When W_Ti at the TiSi(001)/Si(111) interface (1.95×10¹⁴ per cm²) is calculated with r2SCAN meta-GGA (remark: an idealized interface; this method failed its lab check), the electron barrier change due to interface doping, Φ<sub>Bn</sub>(doped) − Φ<sub>Bn</sub>(clean) is -0.11 eV.

When S in place of N at the interface of Pt(311) on GaN(10-10) (2.02×10¹⁴ per cm²) is calculated with r2SCAN meta-GGA (remark: a lone dopant may differ; an idealized interface; this method failed its lab check on Si and Ge), the electron barrier change due to interface doping, Φ<sub>Bn</sub>(doped) − Φ<sub>Bn</sub>(clean) is -0.52 eV.

We ran HSE06 hybrid DFT on (010)-oriented ScSi contact on (001)-oriented silicon, with selenium substituted for silicon at the interface (1.69×10¹⁴ per cm²) (remark: the Fermi level reaches a band edge; a lone dopant may differ; an idealized interface; the same calculation in r2SCAN failed its lab check) and found that its electron barrier change due to interface doping, Φ<sub>Bn</sub>(doped) − Φ<sub>Bn</sub>(clean) is 0.08 eV.

We ran HSE06 hybrid DFT on Si in place of Ga at the interface of NiAl(001) on GaAs(001) (1.56×10¹⁴ per cm²) (remark: a coarse k-mesh; a lone dopant may differ; an idealized interface; the same calculation in r2SCAN failed its lab check on Si and Ge) and found that its electron barrier change due to interface doping, Φ<sub>Bn</sub>(doped) − Φ<sub>Bn</sub>(clean) is -0.45 eV.

When Ge in place of Si at the interface of CoSi2(111) on Si(111), type A (1.95×10¹⁴ per cm²) is calculated with r2SCAN meta-GGA (remark: an idealized interface; this method failed its lab check), the electron barrier change due to interface doping, Φ<sub>Bn</sub>(doped) − Φ<sub>Bn</sub>(clean) is 0.00 eV.

When interfacial Te_N in ZrB<sub>2</sub>(0001)/GaN(0001) (0.71×10¹⁴ per cm²) is calculated with r2SCAN meta-GGA (remark: carriers limit the shift; an idealized interface; this method failed its lab check on Si and Ge), the electron barrier change due to interface doping, Φ<sub>Bn</sub>(doped) − Φ<sub>Bn</sub>(clean) is -0.09 eV.

When Mg substituting for Ga at the Pd(001)/GaAs(001) interface (1.56×10¹⁴ per cm²) is calculated with HSE06 hybrid DFT (remark: a coarse k-mesh; an idealized interface; the same calculation in r2SCAN failed its lab check on Si and Ge), the electron barrier change due to interface doping, Φ<sub>Bn</sub>(doped) − Φ<sub>Bn</sub>(clean) is 0.45 eV.

When NiGe(001)/Ge(001) interface with N substituted for Ge (1.03×10¹⁴ per cm²) is calculated with HSE06 hybrid DFT (remark: another sort of site lies lower; the Fermi level reaches a band edge; a coarse k-mesh; an idealized interface; the same calculation in r2SCAN failed its lab check), the electron barrier change due to interface doping, Φ<sub>Bn</sub>(doped) − Φ<sub>Bn</sub>(clean) is -0.15 eV.

We ran r2SCAN meta-GGA on Te in place of Si at the interface of TiSi(010) on Si(110) (1.59×10¹⁴ per cm²) (remark: an idealized interface; this method failed its lab check) and found that its electron barrier change due to interface doping, Φ<sub>Bn</sub>(doped) − Φ<sub>Bn</sub>(clean) is -0.12 eV.

When N replacing Si at the interface between C49-TiSi<sub>2</sub>(021) and Si(110) (1.19×10¹⁴ per cm²) is calculated with HSE06 hybrid DFT (remark: another sort of site lies lower; a lone dopant may differ; an idealized interface; the same calculation in r2SCAN failed its lab check), the electron barrier change due to interface doping, Φ<sub>Bn</sub>(doped) − Φ<sub>Bn</sub>(clean) is -0.17 eV.

When (10-11)-oriented Ti<sub>5</sub>Si<sub>3</sub> contact on (001)-oriented silicon, with indium substituted for silicon at the interface (1.69×10¹⁴ per cm²) is calculated with HSE06 hybrid DFT (remark: another sort of site lies lower; an idealized interface; the same calculation in r2SCAN failed its lab check), the electron barrier change due to interface doping, Φ<sub>Bn</sub>(doped) − Φ<sub>Bn</sub>(clean) is 0.41 eV.

We ran r2SCAN meta-GGA on NiSi(001)/Si(001) interface with Pt substituted for Ni (0.56×10¹⁴ per cm²) (remark: an idealized interface; this method failed its lab check) and found that its electron barrier change due to interface doping, Φ<sub>Bn</sub>(doped) − Φ<sub>Bn</sub>(clean) is 0.00 eV.